Calculated properties

With r2SCAN, we obtain for Cs2SnBr4I2 [I4/mmm] (using the Cs2SnCl4I2 cell parameters) a bulk modulus B of 20 GPa. With r2SCAN, we obtain for the Fe-Pt compound FePt5 [P4/mmm] a bulk modulus B of 249 GPa. Calculations on CO2 [P42/mnm] (P41212 starting geometry) with r2SCAN+rVV10 yield a bulk modulus B of 11 GPa. Experiment gives CO2 (I, Pa-3) a bulk modulus of 6.1 GPa. Calculations on the Sc-Ag-Hg-Al compound Sc4Ag2HgAl [R-3m] (using the Sc4Ag2ZnAl cell parameters) with PBEsol yield a bulk modulus B of 103 GPa. With r2SCAN, we obtain for ScRhGeAl4 [P4/mmm] a bulk modulus B of 108 GPa. Calculations on cadmium manganese oxide (CdMn2O4) [Imma] with PET-OMat-S (machine-learned potential) yield a bulk modulus B of 116 GPa. With SevenNet-0 (machine-learned potential), we obtain for K6H2ClF3 [Cm] a bulk modulus B of 19 GPa. Calculations on the Cu-Ga compound Cu8Ga [I4/mmm] with GFN1-xTB (tight binding) yield a bulk modulus B of 60 GPa.